DFT results

Compound & Case & Method & Remark & Result \\
\hline
solid Er(bipy)(C8H4F3O3)3 (C8H4F3O3 has SMILES O=C(C=C([O-])C(F)(F)F)c1ccco1) & molecular crystal, P21/c, Z = 4 (primitive cell), ordered model of the disordered structure & r²SCAN+rVV10//rev-vdW-DF2 & the same calculation in rev-vdW-DF2 missed its lab check on differences between like compounds & static sublimation energy without vibrational contributions 267.9 kJ mol⁻¹; enthalpy of sublimation at 298 K, estimated as the static sublimation energy minus 2RT 263.0 kJ mol⁻¹ \\
solid Gd(C5HMe4)3 (C5HMe4 has SMILES Cc1c(C)c(C)[cH-]c1C) & hypothetical R$\bar{3}$ molecular crystal with 2 formula units in the primitive cell, packing taken from the Y analog & r²SCAN+rVV10//rev-vdW-DF2 & the same calculation in rev-vdW-DF2 missed its lab check on differences between like compounds & static sublimation energy without vibrational contributions 159.8 kJ mol⁻¹; latent heat of sublimation at 298 K 155.6 kJ mol⁻¹ \\
solid Co(C15H23Si2)2 (C15H23Si2 has SMILES C[Si](C)(C)c1cc([Si](C)(C)C)[c-]2ccccc12) & molecular crystal, space group P21/c, 4 formula units per primitive cell & rev-vdW-DF2 & this method missed its lab check on differences between like compounds; this functional's sublimation energies depend on the pseudopotentials & static sublimation energy without vibrational contributions 160.3 kJ mol⁻¹; enthalpy of sublimation at 298 K, estimated as the static sublimation energy minus 2RT 155.3 kJ mol⁻¹; rigid-molecule static sublimation energy (in-crystal molecular geometry) 168.1 kJ mol⁻¹; monomer relaxation energy E(optimized) − E(crystal geometry) -7.8 kJ mol⁻¹ \\
solid Fe(C5H4tBu)(P5) & molecular crystal, space group Pnma, 12 formula units per primitive cell & r²SCAN-D4//rev-vdW-DF2 & the same calculation in rev-vdW-DF2 missed its lab check on differences between like compounds & static sublimation energy without vibrational contributions 103.0 kJ mol⁻¹; enthalpy of sublimation at 298 K, estimated as the static sublimation energy minus 2RT 98.0 kJ mol⁻¹; van der Waals (D4) contribution to the static-lattice sublimation energy 69.8 kJ mol⁻¹ \\
solid C12H24B2O4 (SMILES CC1(C)OB(B2OC(C)(C)C(C)(C)O2)OC1(C)C) & molecular crystal, space group P21/c, 2 formula units per primitive cell, an ordered model of a disordered crystal & r²SCAN-D4//rev-vdW-DF2 & the same calculation in rev-vdW-DF2 missed its lab check on differences between like compounds & static sublimation energy without vibrational contributions 98.3 kJ mol⁻¹; latent heat of sublimation at 298 K 94.1 kJ mol⁻¹; van der Waals (D4) contribution to the static-lattice sublimation energy 62.1 kJ mol⁻¹ \\
sublimation Zn4(C7H14NO2)4(Me)4(s) → Zn4(C7H14NO2)4(Me)4(g) (C7H14NO2 has SMILES CC(C)N(C(=O)[O-])C(C)C) & molecular solid, space group P41, 4 formula units in the primitive cell & r²SCAN+rVV10//rev-vdW-DF2 & the same calculation in rev-vdW-DF2 missed its lab check on differences between like compounds & static sublimation energy without vibrational contributions 183.2 kJ mol⁻¹; enthalpy of sublimation at 298 K, estimated as the static sublimation energy minus 2RT 178.3 kJ mol⁻¹ \\
sublimation Fe2(iPr-amd)4(s) → Fe2(iPr-amd)4(g) & 2 formula units per primitive cell of the C2/c molecular crystal & r²SCAN+rVV10//rev-vdW-DF2 & the same calculation in rev-vdW-DF2 missed its lab check on differences between like compounds & static sublimation energy without vibrational contributions 178.4 kJ mol⁻¹; enthalpy of sublimation at 298 K, estimated as the static sublimation energy minus 2RT 173.4 kJ mol⁻¹ \\
solid BiNi(thd)2(hfac)3 & molecular crystal, P21/c, Z = 4 (primitive cell), ordered model of the disordered structure & r²SCAN-D4//rev-vdW-DF2 & the same calculation in rev-vdW-DF2 missed its lab check on differences between like compounds & static sublimation energy without vibrational contributions 175.0 kJ mol⁻¹; enthalpy of sublimation at 298 K, estimated as the static sublimation energy minus 2RT 170.0 kJ mol⁻¹; van der Waals (D4) contribution to the static-lattice sublimation energy 118.9 kJ mol⁻¹ \\
solid Ga(C7H14NOS)3 (C7H14NOS has SMILES CC(C)N(C(=O)[S-])C(C)C) & hypothetical P$\bar{1}$ molecular crystal with 2 formula units in the primitive cell, packing taken from the In analog & r²SCAN-D4//rev-vdW-DF2 & the same calculation in rev-vdW-DF2 missed its lab check on differences between like compounds; the molecule's bonding changes as it leaves the crystal & static sublimation energy without vibrational contributions 152.4 kJ mol⁻¹; latent heat of sublimation at 298 K 148.7 kJ mol⁻¹; van der Waals (D4) contribution to the static-lattice sublimation energy 110.8 kJ mol⁻¹ \\
sublimation Al2(hmds)2(Me)2(NH2)2(s) → Al2(hmds)2(Me)2(NH2)2(g) & hypothetical P21/c molecular crystal with 2 formula units in the primitive cell, packing taken from the Ga analog & r²SCAN+rVV10//rev-vdW-DF2 & the same calculation in rev-vdW-DF2 missed its lab check on differences between like compounds & static sublimation energy without vibrational contributions 156.9 kJ mol⁻¹; latent heat of sublimation at 298 K 152.5 kJ mol⁻¹ \\
solid Ca(C13H22N)2 (C13H22N has SMILES Cc1c(C)c(CCN(C)C)[c-](C)c1C) & molecular crystal, space group R-3c, 6 formula units per primitive cell, hypothetical packing copied from the Ba analogue & r²SCAN-D4//rev-vdW-DF2 & the same calculation in rev-vdW-DF2 missed its lab check on differences between like compounds & static sublimation energy without vibrational contributions 136.4 kJ mol⁻¹; enthalpy of sublimation at 298 K, estimated as the static sublimation energy minus 2RT 131.4 kJ mol⁻¹; van der Waals (D4) contribution to the static-lattice sublimation energy 85.9 kJ mol⁻¹ \\
solid Pt(C11H21N2)(allyl) (C11H21N2 has SMILES CC(=CC(C)=NC(C)C)[N-]C(C)C) & hypothetical P21/c molecular crystal with 4 formula units in the primitive cell, packing taken from the Pd analog & r²SCAN-D4//rev-vdW-DF2 & the same calculation in rev-vdW-DF2 missed its lab check on differences between like compounds & static sublimation energy without vibrational contributions 111.2 kJ mol⁻¹; enthalpy of sublimation at 298 K, estimated as the static sublimation energy minus 2RT 106.3 kJ mol⁻¹; van der Waals (D4) contribution to the static-lattice sublimation energy 72.9 kJ mol⁻¹ \\